Simulation summary

Crystal & Symmetry & Case & Theory & Remark & Result \\
\hline
Cd3MgS2Se2 & Cmm2 & - & GGA-PBEsol & - & volume 26 Å³/atom \\
Pb2HfNbO6 & P4/mmm & - & GGA-PBE & - & density of states within about 0.2 eV of the Fermi level 0.386 states/eV per atom \\
Cs2SnI6 & Fm-3m & -0.75% uniaxial strain along [111] & GGA-PBE & doubtful: the gap is so narrow that the bands may be inverted & electron effective mass 0.25 m_e \\
Cd2InN & Cmcm & - & MACE-MPA-0 (machine-learned potential) & - & formation energy 0.4 eV/atom \\
AlMoPt2 & Pmm2 & - & r²SCAN & - & density 14.25 g/cm³; mean distance to the nearest neighbour 2.690 Å; lattice constant a 2.741 Å; lattice constant b 4.465 Å; lattice constant c 4.884 Å; mean distance from the Al site to its 12 nearest neighbours 2.765 Å \\
Ga7AlP3As5 & Cm & +1.5% uniaxial deformation along [001] & GGA-PBE & - & longest distance from As to its first shell of neighbours 2.507 Å; mean transverse strain -0.319 % \\
SnSi7 & Pmm2 & cell parameters taken from GeSi7 & PET-OMAD-S (machine-learned potential) & - & lowest optical phonon at the zone centre (negative if imaginary) 59.23 cm⁻¹ \\
SnGeO4 & Cmmm & +5.4% shear strain between [001] and [010] & GGA-PBEsol & - & mean distance to the nearest neighbour 1.916 Å; shortest distance from O to its first shell of neighbours 1.883 Å; longest distance from O to its first shell of neighbours 2.080 Å \\
ScGaN2 & R-3m & -1.5% uniaxial strain along [11-20] & SevenNet-l3i5 (machine-learned potential) & - & energy relative to the unstrained cell 1.550 meV/atom; uniaxial stress, positive in tension -3.262 GPa \\
SnSi2Ge3 & P3m1 & +3% (0001) biaxial strain, out-of-plane dimension fixed & GGA-PBEsol & - & density of states within about 0.2 eV of the Fermi level 0.044 states/eV per atom; energy relative to the unstrained cell 20.48 meV/atom; mean in-plane stress, positive in tension 4.359 GPa \\
Na2NiAs2 & Cmcm & - & LDA & - & formation energy -0.3 eV/atom \\
Cu2WS2Se2 & Fmm2 & - & PBE0 & - & theoretical band gap 2.6 eV \\